Simulation summary

With PBEsol+DMFT, we obtain for Li2PdF3Cl in Amm2 a largest persistent d-electron local moment in the paramagnet of 0.550 μB and a maximum short-time (τ = 0) d-shell moment of 0.952 μB.

With r2SCAN+D3(BJ), we obtain for Y3Ge2 in R-3m a mean atomic volume of 29.8 Å³/atom.

With DFT-r2SCAN, we obtain for Ca2InGaAs2 in P4mm (at 3 GPa) (remark: without LO-TO splitting) a highest-frequency Γ mode without LO–TO splitting of 265 cm^-1.

Calculations on MgAgBr3 in R-3 with mTASK yield a harmonic mean of the directional hole effective masses of 1.747 m_0.

Calculations on silver selenogallate (AgGaSe2) in Pmn21 with DFT-PBEsol yield a density of states within about 0.2 eV of the Fermi energy of 0.065 states/eV per atom and a relative energy vs. the I-42d polymorph of 75.35 meV per atom.

With PBEsol0, we obtain for CsTl2I3 in P-3m1 (same cell size and shape as CsK2I3) a lowest zone-centre optic mode frequency (negative when imaginary) of 26.92 cm^-1.

With DFT-PBEsol, we obtain for YAgTe2 in Pmm2 an incompressibility of 43 GPa.

Calculations on BaCu4As2 in Cmmm (at 20 GPa) with DFT-r2SCAN (remark: doubtful: two programs disagree under PBEsol) yield a unit-cell edge length a of 3.915 Å, a unit-cell edge length c of 3.930 Å and a longest Cu–neighbour distance in the first coordination sphere of 2.774 Å.